aqueous conversion of [SbCl3(H2O)] (seesaw, singlet) to [SbCl3(H2O)2] (square pyramidal, singlet), water gained or lost referenced to the liquid
functional: r2SCAN-D4/SMD//B3LYP-D4 with no outer waters
remark: not checked against measurements
standard free energy change ΔG° at 25 °C: 6.5 kJ/mol

aqueous conversion of [Co(C2H7NO)(H2O)4]³⁺ (octahedral, singlet, ligand bound by 1 alcohol OH and 1 amine N, protonated at coordinated alcohol O) to [Co(C2H7NO)(H2O)5]³⁺ (octahedral, quintet, ligand bound by 1 alcohol O, protonated at amine N), balanced by liquid water; ligand, in any protonation state: ethanolamine
functional: PBE0-D3(BJ)/SMD//B3LYP-D4 with no outer waters
remark: not checked against measurements
standard free energy change ΔG° at 25 °C: -20.6 kJ/mol